First-principles data

W diffusion along the coincidence interface of Ru(0001) with N-terminated wurtzite AlN(000-1), matched at 4:3 surface cells, rotated by 30°, AlN strained by 0.5% and 0.5% by DFT (PBEsol) (remark: the same calculation in r2SCAN missed its lab check; an idealized interface) -> Em of the substitutional W–Ru vacancy pair along [2-1-10] 2.47 eV, Em of the substitutional W–Ru vacancy pair along [01-10] 2.47 eV